DFT results

Compound & System & Functional & Remark & log10(reaction probability per collision from the gas) at 300 °C, site blocking by the layer ignored \\
\hline
CH$_3$CH$_2$I* → C$_2$H$_5$* + I* on Mo(110) already carrying 3.6 × 10¹⁴ PF$_3$/cm² & 1.12 nm² cell & harmonic transition-state theory on RPBE//rev-vdW-DF2 & any barrier to entering the layer is left out; further bonds break past the saddle & -0.4 \\
step BH$_3$* → BH$_2$* + H* on hfac-precovered Rh(111) (1.3 hfac/nm²) & 1.57 nm² cell, hfac: hexafluoroacetylacetonate & harmonic transition-state theory on RPBE//rev-vdW-DF2 & any barrier to entering the layer is left out & 0.0 \\
N$_2$H$_4$* dissociation to NH$_2$NH* and H* on the Ir(111) surface with 1.2 preadsorbed EtCp ligands per nm² & 1.61 nm² cell & harmonic transition-state theory on rev-vdW-DF2 & this method missed its lab check on clean surfaces' barriers; any barrier to entering the layer is left out & 0.0 \\
reaction Ru(dmpd)2* → Ru(CH3C(CH)CHC(CH2)CH3)(dmpd)* + H* on Ru(10-15) precovered with 1.2 dmpd per nm² & 1.69 nm² cell, dmpd: 2,4-dimethylpentadienyl & harmonic transition-state theory on optB88-vdW//rev-vdW-DF2 & the same calculation in rev-vdW-DF2 missed its lab check on clean surfaces' barriers; may be too fast, as any rise to the separated fragments isn't counted & 0.0 \\